Calculated properties

HSE06+D3 run on cinnabar cadmium telluride in P3221 finished: calculated band gap Eg = 1.07 eV; vs measured: CdTe (F-43m): band gap = 1.56 eV (bulk)
HSE06 run on Sb2Te2S in R-3m finished: calculated smallest direct gap = 0.50 eV